Calculations on amorphous Ta68Zr22Sc10 oxide with DFT-r2SCAN (remark: a learned potential made the glass) yield a total dielectric constant (electronic + ionic) of 20.6.

With DFT-r2SCAN, we obtain for amorphous Al65Ti19Hf16 oxide (remark: a learned potential made the glass) a total dielectric constant (electronic + ionic) of 13.7.

With DFT-r2SCAN, we obtain for amorphous Hf65Si19Sr16 oxide (remark: a learned potential made the glass) a total dielectric constant (electronic + ionic) of 13.5.

With DFT-r2SCAN, we obtain for glassy In0.66Al0.22Zn0.12O1.44 (remark: a learned potential made the glass) a total dielectric constant (electronic + ionic) of 14.6.

Calculations on glassy Ta0.8La0.2O2.3 with DFT-r2SCAN (remark: a learned potential made the glass) yield a total dielectric constant (electronic + ionic) of 19.2.

With DFT-r2SCAN, we obtain for glassy SiCaOxNy (Si:Ca = 56:44, O:N = 82:18) (remark: a learned potential made the glass) a total dielectric constant (electronic + ionic) of 9.54.

Calculations on glassy In0.11Se0.89 with DFT-r2SCAN (remark: a learned potential made the glass) yield a total dielectric constant (electronic + ionic) of 11.3.

Calculations on amorphous In90Al5Ge5 oxide with DFT-r2SCAN (remark: a learned potential made the glass) yield a total dielectric constant (electronic + ionic) of 15.7.

Calculations on amorphous Al82La10Y8 oxide with DFT-r2SCAN (remark: a learned potential made the glass) yield a total dielectric constant (electronic + ionic) of 11.2.

With DFT-r2SCAN, we obtain for amorphous Al79Hf21 oxynitride with 47% N (remark: a learned potential made the glass) a total dielectric constant (electronic + ionic) of 12.2.

Calculations on amorphous Hf62Zr21La17 oxide with DFT-r2SCAN (remark: a learned potential made the glass) yield a total dielectric constant (electronic + ionic) of 22.6.

With DFT-r2SCAN, we obtain for glassy Ge0.37As0.28Te0.05Se0.3 (remark: a learned potential made the glass) a total dielectric constant (electronic + ionic) of 18.1.

With DFT-r2SCAN, we obtain for amorphous Ga45Zn36In19 oxide (remark: a learned potential made the glass) a total dielectric constant (electronic + ionic) of 14.3.

Calculations on glassy Ta0.74Te0.26O2.37 with DFT-r2SCAN (remark: a learned potential made the glass) yield a total dielectric constant (electronic + ionic) of 19.7.

With DFT-r2SCAN, we obtain for glassy Si0.69La0.12Ca0.1Na0.09O1.705 (remark: a learned potential made the glass) a total dielectric constant (electronic + ionic) of 7.29.

With DFT-r2SCAN, we obtain for glassy Zr0.65Ti0.21La0.14O1.93 (remark: a learned potential made the glass) a total dielectric constant (electronic + ionic) of 25.9.

With DFT-r2SCAN, we obtain for glassy In0.09Ge0.38Se0.53 (remark: a learned potential made the glass) a total dielectric constant (electronic + ionic) of 20.7.

Calculations on glassy BAlOxNy (B:Al = 56:44, O:N = 81:19) with DFT-r2SCAN (remark: a learned potential made the glass) yield a total dielectric constant (electronic + ionic) of 6.29.

With DFT-r2SCAN, we obtain for amorphous La51Ta49 oxide (remark: a learned potential made the glass) a total dielectric constant (electronic + ionic) of 20.5.

With DFT-r2SCAN, we obtain for glassy Hf0.5Y0.26Si0.24O1.87 (remark: a learned potential made the glass) a total dielectric constant (electronic + ionic) of 15.0.

Calculations on amorphous Al74Si26 oxynitride with 11% N with DFT-r2SCAN (remark: a learned potential made the glass) yield a total dielectric constant (electronic + ionic) of 7.83.

With DFT-r2SCAN, we obtain for glassy Sc0.46Al0.33La0.21O1.5 (remark: a learned potential made the glass) a total dielectric constant (electronic + ionic) of 18.1.

With DFT-r2SCAN, we obtain for glassy SiAlZrOxNy (Si:Al:Zr = 48:37:15, O:N = 91:9) (remark: a learned potential made the glass) a total dielectric constant (electronic + ionic) of 8.19.

With DFT-r2SCAN, we obtain for amorphous Hf40Zr40Ba20 oxide (remark: a learned potential made the glass) a total dielectric constant (electronic + ionic) of 18.9.